Compound  Space group  System  expt.  Theory  Remark  Result
Li$_{3}$Tc$_{3}$Ir$_{4}$Pd$_{2}$  P-6m2  -  -  DFT-r2SCAN  -  formation energy -0.27 eV per atom
PbSeS$_{12}$  Cm  -  -  DFT-PBE  -  formation energy 0.02 eV per atom
CdMn$_{2}$S$_{4}$  I4$_{1}$/amd  -  -  r2SCAN+rVV10  -  formation energy -0.86 eV per atom
Li$_{4}$BeTeBr$_{4}$  P3m1  -  -  DFT-r2SCAN  -  calculated direct gap E$_{g}$^dir 3.60 eV
TlLaF$_{6}$  P1  -  -  DFT-r2SCAN  -  magnetization M 0.00 μ_B/atom
Zr$_{2}$Ga  I4/mcm  -  -  DFT-r2SCAN  -  volumetric mass density 6.86 g cm⁻³; energy relative to the most stable decomposition products -13 meV/atom; cohesive energy (E$_{coh}$) 5.27 eV per atom; total DOS at the Fermi energy 0.85 per eV per atom
CoWN2  R3m  -  -  DFT-r2SCAN  -  cell volume per atom 9.7 A^3/atom
Ce$_{2}$SbO$_{2}$  I4/mmm  -  -  DFT-r2SCAN  -  formation energy -2.92 eV per atom
NaAgIn$_{2}$Te$_{4}$  I-4  -  -  r2SCAN+rVV10  -  formation energy -0.50 eV per atom
Na2MnAlH6  Fm-3m  -  -  DFT-r2SCAN  the magnetic order is undecided  magnetization M 0.43 μ_B/atom
BaS·8H$_{2}$O  Amm2  -  -  DFT-r2SCAN  -  calculated energy band gap 4.04 eV
Ba$_{7}$O$_{4}$I$_{6}$  P-1  -  -  r2SCAN+rVV10  -  volumetric mass density 4.79 g cm⁻³; cohesive energy (E$_{coh}$) 4.56 eV per atom
Li$_{3}$CrMnP$_{2}$  Pmm2  -  -  DFT-r2SCAN  -  formation energy -0.62 eV per atom
double perovskite barium manganese tungstate  Fm-3m  -  -  DFT-r2SCAN  -  cell volume per atom 13.8 A^3/atom
Rb(ClO$_{4}$)He  F-43m  -  -  DFT-HSE06  -  calculated direct gap E$_{g}$^dir 8.12 eV
BeCN$_{2}$  Cm  -  -  r2SCAN+rVV10  -  volumetric mass density 2.26 g cm⁻³; energy relative to the most stable decomposition products 116 meV/atom; cohesive energy (E$_{coh}$) 5.83 eV per atom
lithium manganese dioxide  C2/c  -  -  DFT-HSE06  -  calculated energy band gap 2.98 eV
Cs4SnF6  C2  -  -  r2SCAN+rVV10  -  cell volume per atom 27.4 A^3/atom
rubidium tantalate  Pm-3m  -  -  an optimally tuned hybrid (PBE-based, with a spin-orbit correction)  -  calculated E$_{g}$,dir − E$_{g}$,fund (OT hybrid functional) 0.39 eV
zinc metasilicate  Cmme  -  ZnSiO3 (phase not stated): formation enthalpy = -1260 kJ/mol, or -2.612 eV/atom (298 K)  DFT-r2SCAN  -  formation energy -2.44 eV per atom
SrEu(CO$_{3}$)$_{2}$  R3m  -  -  DFT-HSE06  -  electronic band gap at the HSE06 level 3.13 eV
Mn$_{3}$AsTe$_{2}$  R-3m  transition: Curie  -  r2SCAN linear response, Monte Carlo  -  Curie temperature from linear-response exchange parameters 487 K
NaLiTiO3  C2/m  -  -  DFT-HSE06  -  calculated direct gap E$_{g}$^dir 4.96 eV; volumetric mass density 3.52 g cm⁻³
Be4SiN4  P3m1  -  -  DFT-r2SCAN  -  cell volume per atom 7.5 A^3/atom
K$_{4}$PdP$_{2}$Br$_{2}$  Cmcm  -  -  r2SCAN+rVV10  -  volumetric mass density 3.12 g cm⁻³; cohesive energy (E$_{coh}$) 3.19 eV per atom
Rb$_{2}$MgNi$_{2}$Se$_{4}$  Fmmm  -  -  r2SCAN+rVV10  -  cell volume per atom 26.2 A^3/atom
LuYCl$_{6}$  R3  -  -  G0W0 from r2SCAN  -  calculated minimum direct gap minus fundamental gap from G0W0, excluding exciton binding 0.24 eV
NaAsSe2  Cc  -  -  DFT-r2SCAN  -  magnetization M 0.00 μ_B/atom
AgTa(BO3)2  R-3  -  -  DFT-r2SCAN  -  magnetization M 0.00 μ_B/atom
HfCoCuAl4  P4/mmm  no spin  -  DFT-r2SCAN  -  formation energy -0.42 eV per atom
osmium disilicide  Fm-3m  -  -  DFT-PBE  -  magnetization M 0.00 μ_B/atom
CsRbLiI$_{3}$  Cmcm  -  -  DFT-r2SCAN  -  magnetization M 0.00 μ_B/atom